{"compound": "ZnEt2 adsorbed on GaN(0001), with three F for every four top Ga atoms", "system": "associative (non-dissociative) adsorption at 0.95 nm⁻²", "method": "r2SCAN+rVV10", "remark": "the slab has an unscreened polarization field; at best metastable, as a reacted form is lower in r2SCAN+rVV10; a bond of the surface opens", "deformation energy of the surface [eV]": 1.98, "deformation energy of the adsorbate [eV]": 1.82, "interaction energy of the deformed adsorbate and surface [eV]": -6.31, "nonlocal dispersion term of the adsorption energy [eV]": -0.61}
{"compound": "SiHMe3 adsorbed on α-cristobalite SiO2(101) with 4.9 F per nm²", "system": "associative (non-dissociative) adsorption at 0.61 nm⁻²", "method": "r2SCAN+rVV10", "deformation energy of the surface [eV]": 0.01, "deformation energy of the adsorbate [eV]": 0.00, "interaction energy of the deformed adsorbate and surface [eV]": -0.40, "nonlocal dispersion term of the adsorption energy [eV]": -0.24}
{"compound": "SiMe2Cl2 adsorbed on Si(111), with one H on each top Si atom", "system": "coverage 0.87 per nm², intact", "method": "r2SCAN+rVV10", "deformation energy of the surface [eV]": 0.00, "deformation energy of the adsorbate [eV]": 0.00, "interaction energy of the deformed adsorbate and surface [eV]": -0.27, "nonlocal dispersion term of the adsorption energy [eV]": -0.22}
{"compound": "hydroxylated monoclinic HfO2(001) (7.6 bridging OH per nm²) with adsorbed WCl5", "system": "associative (non-dissociative) adsorption at 0.95 nm⁻²", "method": "r2SCAN+rVV10", "remark": "a bond of the surface opens", "deformation energy of the surface [eV]": 2.99, "deformation energy of the adsorbate [eV]": 1.91, "interaction energy of the deformed adsorbate and surface [eV]": -7.65, "nonlocal dispersion term of the adsorption energy [eV]": -0.66, "zero-point energy change on adsorption [eV]": 0.03, "highest harmonic wavenumber of the adsorbate [cm-1]": 386}